{"compound": "BaCeTcN4", "space_group": "P21/m", "method": "r2SCAN", "Tc NQCC (absolute value) [MHz]": 21.9, "highest Tc NQR frequency [MHz]": 3.66}
{"compound": "monoclinic Ba₂Cu₃O₆", "space_group": "P2/m, monoclinic", "method": "r2SCAN", "energy above the convex hull [meV/atom]": 0.0, "energy of cohesion [eV/atom]": 4.59, "density [g/cm³]": 5.39}